First-principles data

monoclinic Y3LaS6 (P21/m), V_Y× defect, 2e site (0.44, 0.25, 0.33), under Y-rich conditions by r²SCAN => energy of formation 8.8 eV
Gd2Si2O7 (P-1), (01-1) surface, ending in O over O and GdO by r²SCAN => magnetic moment within the atomic spheres of the uppermost Gd atoms 6.80 Bohr magnetons
Ba2YbCu3O7 (Pmmm), (010) surface, ending in Ba2YbO3 over Cu3O4 by r²SCAN => workfunction 2.5 eV
hexagonal MnScSi(0001) slab (P-62m), Mn3Si2-terminated, with Sc3Si beneath and, on the other side, Sc3Si-terminated, with Mn3Si2 beneath by r²SCAN => average surface energy 1.86 J/m², mean direction-averaged surface stress (tensile positive) 0.9 N/m
C20H44Li2N4 (P-1), (001) surface, ending in H over H (out of CH2), CH (out of CH2), H (out of CH2), CH, CH (out of CH2) and 2 H, from the bulk band edges by HSE06 => E_vac − E_CBM 0.1 eV
trigonal MgCa2O3 (P-3m1), H_i defect by r²SCAN with HSE06 band edges => (1-/1+) level relative to the valence band maximum 3.91 eV, (1-/1+) level's depth below the conduction band minimum 1.82 eV
cubic ordered Mg0.75Zn0.25Se (P-43m), Li_Zn defect by r²SCAN+rVV10 with HSE06 band edges (remark: further charges may be stable) => (1-/0) level relative to the valence band maximum 0.81 eV, (1-/0) level's depth below the conduction band minimum 2.44 eV
C19H20O (Cmc21), O vacancy, in equilibrium with the phases into which the crystal would decompose by r²SCAN+rVV10 with HSE06 band edges => midgap formation energy 2.95 eV
tetragonal AlZn2Rh4Ti(001) slab (P4/mmm), terminated by 2 Rh, with TiZn beneath by r²SCAN => workfunction 4.2 eV
LaCuO2 (P63/mmc), (10-12) surface, ending in half a plane of O over half a plane of O and CuO, from the bulk band edges by r²SCAN => E_vac − E_CBM 1.9 eV
monoclinic NbLaBa2O6 (C2/m), La_Ba defect by r²SCAN with HSE06 band edges (remark: further charges may be stable) => N_unpaired (q = +1) 0.00, N_unpaired (q = 0) 1
zinkosite (zinc(II) sulfate), Mg_Zn defect, growth conditions giving the lowest defect formation energy by r²SCAN with HSE06 band edges (remark: By its imaginary polar vibration the perfect crystal would distort at 0 K, and these numbers are for the undistorted form) => formation energy in the 0 charge state with the Fermi level at the valence band maximum -0.07 eV
TiFeRhAl (F-43m), (111) surface, ending in Fe over Al, from the bulk band edges by r²SCAN => IP 4.0 eV
orthorhombic TiCrAgS4 (I212121), V_Ti× defect, under titanium-rich conditions by r²SCAN => formation energy of the unrelaxed defect 7.57 eV, change in net magnetic moment 0.0 Bohr magnetons
tetragonal VNb9O25(120) slab (I-4), O-terminated, with O, O and O beneath, from the bulk band edges by r²SCAN => IP 8.0 eV
MgP4 (P21/c), (001) surface, ending in half a plane of P over 2 P, from the bulk band edges by r²SCAN => IP 5.5 eV
Ti2O(PO4)2 (P-1), Ti vacancy, site 2i at 0.14 0.38 0.31, in the growth that favours it most by r²SCAN with HSE06 band edges => formation energy in the +2 charge state with the Fermi level at the valence band maximum 2.44 eV, formation energy in the +1 charge state with the Fermi level at the valence band maximum 3.60 eV, formation energy in the -1 charge state with the Fermi level at the valence band maximum 8.36 eV, formation energy in the -2 charge state with the Fermi level at the valence band maximum 10.94 eV, formation energy in the -3 charge state with the Fermi level at the valence band maximum 14.23 eV, formation energy in the -4 charge state with the Fermi level at the valence band maximum 17.73 eV
rhombohedral MoSc6O12(10-11) slab (R-3), terminated by 2 O, with Sc beneath, from the bulk band edges by r²SCAN => IP 7.2 eV
monoclinic SnCdCu2Se2S2 (C2), V_Sn defect, growth conditions giving the lowest defect formation energy by r²SCAN with HSE06 band edges (remark: further charges may be stable) => formation energy in the -4 charge state with the Fermi level at the valence band maximum 7.35 eV
wurtzite-stannite Cu2HgGeS4 (Pmn21), neutral Hg vacancy, Hg-rich by r²SCAN => formation energy of the unrelaxed defect 1.11 eV, change in net magnetic moment 0.0 Bohr magnetons
orthorhombic WInO4(331) slab (Cmmm), O-terminated, with InWO2 beneath, from the bulk band edges by r²SCAN+U => IP 6.8 eV
Al2O3, Si migration by the vacancy mechanism, corundum, on Al's site, paired with a vacancy of Al, charge -2 by RPA+ on r²SCAN's orbitals (remark: this method missed its lab check) => migration energy within the (0 0 1) plane 2.47 eV
Ca3N2 (R-3c), O on N's site by r²SCAN with HSE06 band edges (remark: further charges may be stable) => (0/1+) level relative to the valence band maximum 1.70 eV, (0/1+) level's depth below the conduction band minimum 0.02 eV
D022 Ga3Hf(001) slab, terminated by 2 Ga, with HfGa beneath by r²SCAN => workfunction 4.7 eV